Q: What does LDA give for a neutral tellurium vacancy defect (site 1 of 2) in monoclinic Mg3Cd3S4Te2 (No. 6) (48-atom cell, chemical potentials of the pure elements)?
A: The E_f is 2.06 eV.

Task: estimate the PBEsol result for a neutral yttrium vacancy defect in tetragonal MgYAu2 (No. 123) (32-atom cell, chemical potentials of the pure elements).
Answer: E_f 2.10 eV

Task: estimate the PET-OMat-S (machine-learned potential) result for a neutral Al vacancy (next to 8 Al and 4 Ga) in Ga5Al7 (C2/m) (36-atom cell, Al-rich).
Answer: E_f 0.15 eV

Q: What does HSE06 give for a neutral chlorine-on-lithium antisite defect in triclinic LiCl2 (No. 2) (24-atom simulation cell, Li-rich chemical potentials) (remark: doubtful: it includes the strain energy of another functional's geometry)?
A: The E_f is 6.86 eV.

Q: What does HSE06 give for a neutral Cu interstitial in Li2CaThTe4 (P2/m) (32-atom cell, from the pure elements) (remark: doubtful: it includes the strain energy of another functional's geometry)?
A: The E_f is 0.71 eV.

Task: estimate the r2SCAN result for a neutral As-on-Mo antisite (site 1 of 2) in K2Mo3As3 (P-6m2) (32-atom cell, from the pure elements).
Answer: E_f 1.36 eV

Q: What does PET-MAD-S 1.6 (machine-learned potential) give for a neutral calcium-on-palladium antisite defect in rhombohedral Ca3Pd2 (No. 148) (30-atom simulation cell, Pd-rich chemical potentials)?
A: The E_f is 3.87 eV.

Task: estimate the BEEF-vdW result for a neutral lanthanum vacancy defect (12-fold site) in tetragonal La2Pd5Si2 (No. 123) (36-atom cell, chemical potentials of the pure elements) (remark: doubtful: it includes the strain energy of another functional's geometry).
Answer: E_f 3.52 eV

Task: estimate the r²SCAN+SOC result for a neutral gold-on-silver antisite defect in tetragonal Au5AgSb (No. 123) (28-atom cell, chemical potentials of the pure elements) (remark: doubtful: it includes the strain energy of another functional's geometry).
Answer: E_f 0.18 eV

Q: What does HSE06 give for a neutral titanium vacancy defect (3-fold site) in hexagonal Ti3SiN2 (No. 194) (48-atom cell, chemical potentials of the pure elements) (remark: doubtful: it includes the strain energy of another functional's geometry)?
A: The E_f is 2.87 eV.

Q: What does PBEsol give for a neutral Au interstitial in Ca2Au3Zn6 (P31m) (33-atom cell, from the pure elements)?
A: The E_f is 0.00 eV.

Q: What does optPBE-vdW give for a neutral antimony vacancy defect (site 5 of 7) in monoclinic In7GaAsSb7 (No. 8) (48-atom cell, chemical potentials of the pure elements) (remark: doubtful: it includes the strain energy of another functional's geometry)?
A: The E_f is 1.04 eV.

Task: estimate the PBEsol result for a neutral platinum vacancy defect in cubic Laves phase HoPt2 (24-atom simulation cell, Ho-rich chemical potentials).
Answer: E_f 0.76 eV

Q: What does HSE06 give for a neutral Sr vacancy (8-fold site) in Sr2ZnIn2 (C2/m) (30-atom cell, from the pure elements) (remark: doubtful: it includes the strain energy of another functional's geometry)?
A: The E_f is 2.18 eV.

Q: What does PET-OMAD-S (machine-learned potential) give for a neutral zirconium vacancy defect in tetragonal ScZrPd6 (No. 123) (32-atom cell, chemical potentials of the pure elements)?
A: The E_f is 4.76 eV.

Task: estimate the vdW-DF2 result for a neutral bismuth-on-selenium antisite defect in laitakarite (Bi4Se2S) (28-atom cell, chemical potentials of the pure elements) (remark: doubtful: it includes the strain energy of another functional's geometry).
Answer: E_f 1.32 eV

Task: estimate the SevenNet-0 (machine-learned potential) result for a neutral zirconium vacancy defect in trigonal Zr2C (No. 164) (27-atom simulation cell, C-rich chemical potentials).
Answer: E_f 2.96 eV

Q: What does PBEsol give for a neutral rhodium-on-aluminum antisite defect (next to 8 Rh) in tetragonal Rh3PtAl4 (No. 123) (32-atom cell, chemical potentials of the pure elements)?
A: The E_f is 2.90 eV.

Task: estimate the TM result for a neutral Sn-on-Sb antisite in AuSnSb (P3m1) (27-atom cell, from the pure elements) (remark: doubtful: it includes the strain energy of another functional's geometry).
Answer: E_f -0.16 eV

Task: estimate the vdW-DF result for the neutral barium self-interstitial in tetragonal Ba2CdSe2F2 (No. 115) (28-atom cell, chemical potentials of the pure elements) (remark: doubtful: it includes the strain energy of another functional's geometry).
Answer: E_f 0.93 eV

Q: What does HSE06 give for a neutral oxygen interstitial in triclinic KIBr6 (No. 2) (24-atom cell, chemical potentials of the pure elements) (remark: doubtful: it includes the strain energy of another functional's geometry)?
A: The E_f is 0.82 eV.

Q: What does r²SCAN+D3(BJ) give for the neutral chlorine self-interstitial in tetragonal Cs2SnCl4Br2 (No. 139) (36-atom cell, chemical potentials of the pure elements) (remark: doubtful: it includes the strain energy of another functional's geometry)?
A: The E_f is 1.16 eV.

Q: What does LDA give for a neutral tellurium-on-selenium antisite defect (site 4 of 5) in monoclinic Zn6Se5Te (No. 8) (36-atom cell, chemical potentials of the pure elements) (remark: doubtful: it includes the strain energy of another functional's geometry)?
A: The E_f is 0.40 eV.

Q: What does r2SCAN give for a neutral phosphorus vacancy defect (8-fold site) in orthorhombic Ba2MgP2 (No. 36) (30-atom cell, chemical potentials of the pure elements)?
A: The E_f is 3.77 eV.